Computed values

compound & symmetry & theory & remark & alloy formation enthalpy from the I-42d parent compounds AgBSe2 and AgBTe2 [meV/atom] \\
\hline
orthorhombic AgBTeSe & No. 24 & OFR2 & doubtful: the cell and its end members may not have kept one structure & 7.543 \\